Simulation summary

PBEsol predicts that substitutional Pb on the Ni site in delta-Al3Ni2 (substituted fraction x = 1/12) has a density of states N(E) averaged over approximately EF ± 0.4 eV of 0.230 states/eV per atom.
r²SCAN predicts that substitutional In on the Cd site (site 1 of 3) in monoclinic ordered Mg0.4Cd0.6Te in Cm (substituted fraction x = 1/9) has a unit-cell parameter a of 15.33 angstrom, a length of lattice vector b of 4.651 angstrom, a c-axis length of 11.31 angstrom, a mean distance between the dopant and its 4 nearest neighbours of 2.958 angstrom and a relative variation of the volume per atom of 1.281 %.